DFT results

Within r2SCAN molecular dynamics, the recoil ejection of Br from the surface of amorphous InGaZnO4 loaded with 1.7 nm⁻² HBr, starting from the bare surface (Br atom 0.52 Å below the topmost atom, with 1 Br-Ga bond to the surface, 4.917 eV recoil along the outward surface normal, 1.16 nm² cell, 0 K, single trajectory) (remark: a learned potential made the glass) is found to have a F_restoring on Br at t = 16.3 fs of 2.09 eV/Å, a F_restoring on Br at t = 32.8 fs of 1.99 eV/Å, a F_restoring on Br at t = 52.3 fs of 1.65 eV/Å, a F_restoring on Br at t = 76.3 fs of 1.28 eV/Å, a F_restoring on Br at t = 104.8 fs of 0.71 eV/Å and a F_restoring on Br at t = 139.3 fs of 0.37 eV/Å.